Q: What does r2SCAN meta-GGA give for Be3SiO5 (#4)?
A: The volume is 8.2 Å³ per atom.

Q: What does r2SCAN meta-GGA give for MgAg2SiSe4 (#82)?
A: The energy of formation is -0.62 eV per atom.

Task: estimate the r2SCAN meta-GGA result for the CrNdOSeS (001) surface (#12) (remark: 4f levels left out).
Answer: ionization potential 5.76 eV

Q: What does r2SCAN+rVV10 give for BiCs3Te3 (#62)?
A: The density is 4.49 g/cm³, the energy above competing phases is 27 meV/atom and the cohesive energy is 2.73 eV/atom.

Q: What does r2SCAN meta-GGA give for the Ir3Ge (103) surface (#140)?
A: The work function is 4.99 eV.

Task: estimate the r2SCAN meta-GGA result for Mg3B4O (P-3m1).
Answer: bulk modulus 155 GPa

Task: estimate the HSE06 hybrid DFT result for K7Th6F31 (R3).
Answer: computed band gap 9.15 eV

Q: What does GGA-PBEsol give for the IrMo6Si (221) surface (#200)?
A: The work function is 4.31 eV.

Task: estimate the HSE06 hybrid DFT result for Ti3Al4O12 (#12).
Answer: volume 10.2 Å³ per atom

Q: What does r2SCAN meta-GGA give for the (02-21) surface of Si5C6 (R-3c) (remark: may be polar)?
A: The surface energy is 2.72 J/m².

Task: estimate the HSE06 hybrid DFT result for IrOsRe6 (#164).
Answer: computed band gap 0.00 eV

Q: What does r2SCAN, intrinsic part, bands filled at 300 K give for BiPtK (#187)?
A: The spin Hall conductivity in r2SCAN with the spin along its own flow is 403 ħ/e S/cm and the spin Hall conductivity in r2SCAN is 192 ħ/e S/cm.